| Formula | Symmetry | Case | Functional | Remark | Result |
|---|---|---|---|---|---|
| ordered In0.5Al0.5P | P-4m2, no. 115 | substitutional Ge impurity at the In site (GeIn) | HSE06 | a lower state may be missing; this method missed its lab check on levels | emission FWHM at room temperature for hole capture in charge state 0 0.28 eV |
| substitutional F at the O site in amorphous InGaZnO4 quenched at 270 K/ps | - | O site coordinated by one Ga (1.83 Å), one Zn (2.02 Å) and two In (2.14, 2.21 Å) in the pristine host | DD-PBE0 | a learned potential made the glass; not checked against measurements; one site in one model | Fermi level, counted upwards from the conduction band minimum, at which the ion takes two electrons and parts into a neutral O vacancy and a distant ion (charge +1) -0.18 eV |
| B at the Si site near the interface of HfO2/SiO2 on Si0.75Ge0.25(001) pseudomorphic to Si | - | 0.0 Å into Si0.75Ge0.25 from interface 1 (top (001) face of Si0.75Ge0.25, in contact with SiO2) | TASK | one site in one model; shallow levels aren't counted | stable defect charge at EF − EV = 0, with EV that of Si0.75Ge0.25 0.00 e; most stable defect charge when the Fermi energy is at the bottom of the Si0.75Ge0.25 conduction band -1 e |
| cubic cerium dioxide | - | substitutional Li impurity at the Ce site (LiCe), each chemical potential set to the energy per atom of the pure element | HSE06 | a hybrid suits this metal reservoir poorly; not checked against measurements | defect formation energy E^f for a mid-gap Fermi level 10.72 eV; favoured charge state with the Fermi energy at the middle of the band gap -3 e; formation energy at the VBM for charge state +3 8.11 eV; formation energy at the VBM for charge state +1 9.83 eV; formation energy at the VBM for charge state 0 10.90 eV; formation energy at the VBM for charge state -3 16.17 eV |
| Ru(0001) with no preadsorbed species | - | band of the symmetric W-C stretch of C bonded to O and W (one mode per cell) at the reacting site after the step W(CO)6 → W(CO)5* + CO*, lateral cell size 1.0 nm² | PBEsol | such values missed their lab check in r2SCAN+rVV10; the product may have lower forms | harmonic frequency 445 cm-1 |
| (101)-oriented alpha-cristobalite SiO2 with a silanol number of 4.9 OH/nm2 (all single silanols) | - | reaction Y-O-H* + SiMe3(NMe2) → Y-O-SiMe3* + HNMe2 (next cycle's ligand exchange; following O-H* + YCp3 → O-Y(C5H5)2* + CpH and then O-Y(C5H5)2* + H2O → O-Y(C5H5)(OH)* + CpH and then O-Y(C5H5)(OH)* + H2O → O-Y(OH)2* + CpH; the grafted Y is bonded to three O and one OH of the surface), periodic cell with a 1.63 nm² cross section | r2SCAN+rVV10 | a surface group had already gained or lost an atom, unlike in the equation; the reference surface relaxed to a lower form; the starting fragment isn't quite the equation's | vibrational zero-point contribution to the energy barrier from the adsorbed state -0.03 eV; ΔZPE‡ relative to the separated reactants -0.03 eV; ZPE correction to E_ads (before reaction) 0.01 eV; change in zero-point energy from isolated reactants to isolated products 0.09 eV |
| hafnon (hafnium orthosilicate) | - | La–vacancy complex (LaHf–VO), charge -1, atom: O with 1 Si at 1.60 Å, 1 Hf at 2.16 Å and 1 La at 2.35 Å, 2.4 Å from the defect | r2SCAN | the vacancy's electrons may be shared out unevenly | ground-state q_Bader(O) -1.49 e; Bader charge difference Δq of O (defective minus pristine crystal) -0.01 e |
| F-terminated monoclinic HfO2(001) (7.6 bridging F/nm²) | - | F atom (bonded to C, and to Hf of the surface) of intact adsorbed hexafluoroacetylacetone (enol), adsorption density 0.95 nm⁻² | r2SCAN on r2SCAN+rVV10 geometries | one of several forms of this termination; the surface is metastable, as it has a lower form; at best metastable, as a reacted form is lower | ground-state partial charge on F from Bader analysis -0.66 e; final-state Bader charge of F, including the core-hole charge 0.04 e; Bader electron gain ΔN of the adsorbate in response to core ionization (overestimates the transferred charge) 0.12 |